SrPtP6 (strontium platinum phosphide) (No. 12) by r²SCAN → bulk modulus K 52 GPa
tin monoxide (No. 31), (100) in-plane biaxial strain of -1.5% by rev-vdW-DF2 → direction-averaged hole mass mh (harmonic mean) 0.914 m_e, E_strain 1.416 meV atom⁻¹, average in-plane normal stress (+ tensile, − compressive) -0.571 GPa
TaPt6Sn (P4/mmm) by GGA-PBEsol → density of states within about 0.2 eV of the Fermi energy 0.538 states/eV per atom
ZnHg3STe3 (No. 160) by SevenNet-0 (machine-learned potential) → E_form -0.25 eV/atom